Computed values

transition-state theory on r2SCAN+rVV10 gives the reaction OH* + AcOH → OAc* + H2O (AcOH = acetic acid) on amorphous SiO2 film surface with an areal OH density of 4.1/nm² (surface cell area 1.45 nm², p = 10 Pa) (remark: not checked against measurements; one patch of a glass that a learned potential made; the slab has a lower form) an E_a for desorption of the gaseous product (Arrhenius, 250 °C) of 0.46 eV, a base-10 logarithm of the Arrhenius A factor for release of the gaseous product from the surface, in s⁻¹, at 250 °C of 15.5 and a log10(k_des/s⁻¹) of the gaseous product at 250 °C of 11.1.
transition-state theory on rev-vdW-DF2//r2SCAN+rVV10 predicts that the reaction O-H* + MoOCl4 → O-MoOCl3* + HCl on amorphous Al2O3 film surface with an areal OH density of 7.2/nm² (surface cell area 1.11 nm², p = 10 Pa) (remark: not checked against measurements; one patch of a glass that a learned potential made; other bonds change too; the slab has a lower form) has an E_a for desorption of the gaseous product (Arrhenius, 250 °C) of 0.36 eV and a log10(k_des/s⁻¹) of the gaseous product at 250 °C of 11.0.
transition-state theory on ωB97M-V//r2SCAN+rVV10 predicts that the reaction [C2H3O2]* + Mo(cht)(CO)3 → [C2H3O2]Mo(cht)(CO)2* + CO (Mo(cht)(CO)3 = tricarbonyl(cycloheptatriene)molybdenum) at a full inhibitor layer of acetic acid (bound by AcOH + NH2* → C2H3O2* + NH3; 4.3 per nm²) on a-Si3N4 with 4.3 NH2/nm² and 4.3 NH/nm² (surface cell area 1.16 nm², p = 10 Pa) (remark: not checked against measurements; its edge-sharing tetrahedra may be unusually reactive; one patch of a glass that a learned potential made; the slab has a lower form; with estimated vibrations) has an E_a for desorption of the gaseous product (Arrhenius, 250 °C) of 0.18 eV and a log10(k_des/s⁻¹) of the gaseous product at 250 °C of 12.9.
transition-state theory on HSE06-D3(BJ)//r2SCAN+rVV10 gives the reaction O-H* + HfI4 → O-HfI3* + HI at a full inhibitor layer of butanethiol (bound by BuSH + OH* → C4H9S* + H2O; 3.3 per nm²), less one molecule per cell, on amorphous HfO2 with 6.7 OH per nm² (1.19 nm² cell, gas at 10 Pa) (remark: not checked against measurements; one patch of a glass that a learned potential made; the separated products may be too high; with estimated vibrations) an E_a for desorption of the gaseous product (Arrhenius, 250 °C) of 0.54 eV and a log10(k_des/s⁻¹) of the gaseous product at 250 °C of 10.3.